When Tl3Sc5O12 (R3) is calculated with r²SCAN, the calculated minimum vertical gap between the valence and conduction bands is 1.94 eV.
When Mg3Cr2F12 (P2_1/c) is calculated with HSE, the calculated energy band gap is 5.55 eV.
When Bi11PtTa3MoO28 (P1) is calculated with r²SCAN, the calculated density is 9.13 g/cm^3, the energy relative to competing phases is 55 meV atom⁻¹ and the energy of cohesion is 4.94 eV per atom.
We ran r2SCAN+rVV10 on NpB6O12 (C2/c) and found that its calculated density is 3.89 g/cm^3, its energy relative to competing phases is 33 meV atom⁻¹ and its energy of cohesion is 6.68 eV per atom.
When Sr2YS3 (I4/mmm) is calculated with r2SCAN+rVV10, the calculated density is 4.05 g/cm^3, the energy relative to competing phases is 63 meV atom⁻¹, the energy of cohesion is 5.28 eV per atom and the Fermi-level density of states is 0.26 per eV per atom.
When the (10-18) facet of Y5ZrN6 (P6_3/mmc) is calculated with r²SCAN, the surface formation energy is 1.80 J m⁻².
We ran r²SCAN on Ta5Ge3 (I4/mcm) and found that its shear modulus is 107 GPa and its elastic modulus is 275 GPa.
We ran HSE06, as a correction to r2SCAN+rVV10 on the (311) surface of Li2HgBr4 (Fd-3m) and found that its IP (HSE06) is 7.81 eV and its electron affinity χ of the lowest-energy surface calculated with HSE06 is 4.94 eV.
We ran r²SCAN on CoNi3As4 (Pmma) and found that its enthalpy of formation is -0.26 eV per atom.
We ran r²SCAN on the (103) surface of La3Pd4Sb4 (Immm) and found that its surface formation energy is 0.85 J m⁻².
We ran r2SCAN+rVV10 on K6Bi2O (Amm2) and found that its calculated density is 3.63 g/cm^3, its energy relative to competing phases is 89 meV atom⁻¹, its energy of cohesion is 2.19 eV per atom and its Fermi-level density of states is 0.06 per eV per atom.
When Sr5Si2IF (I4/mcm) is calculated with r²SCAN, the calculated density is 3.62 g/cm^3, the energy relative to competing phases is 65 meV atom⁻¹ and the energy of cohesion is 3.57 eV per atom.
We ran r²SCAN on PrMnNi4 (Cmmm) and found that its shear modulus is 58 GPa and its elastic modulus is 152 GPa.
When Ti2TcFe (P4/mmm) is calculated with r²SCAN, the net spin moment is 0.17 μB/atom.
We ran GGA-PBEsol on ordered Sn0.25Ge0.5Si0.25 (I-42d) and found that its net spin moment is 0.00 μB/atom.
When the (100) facet of CuCrO4 (P-1) is calculated with r2SCAN+U+rVV10, the IP is 7.60 eV.
We ran r²SCAN on GaAsO3 (P6_322) and found that its mean atomic volume is 13.8 A^3/atom.
We ran r²SCAN on Nb3Si2 (P4/mbm) and found that its calculated density is 7.01 g/cm^3, its energy relative to competing phases is 16 meV atom⁻¹, its energy of cohesion is 6.43 eV per atom and its Fermi-level density of states is 0.66 per eV per atom.
We ran RPBE on the (101) facet of ScNiSi (Pnma) and found that its N adsorption energy (RPBE) is -0.89 eV.
When LiAlTiO4 (P4_122) is calculated with DD-r2SCANH, the calculated energy band gap is 6.98 eV.
When NbMoSi (P-62m) is calculated with r²SCAN, the net spin moment is 0.00 μB/atom.
We ran r²SCAN on the (111) surface of AcNiC2 (P41) (no spin) and found that its surface formation energy is 0.83 J m⁻².
We ran r²SCAN on the (311) facet of spinel Ge3N4 and found that its surface formation energy is 2.13 J m⁻².
When NaLi3CaGd4Mg3Si4O16F8 (C2) is calculated with HSE (remark: the magnetic order is undecided), the net spin moment is 0.00 μB/atom.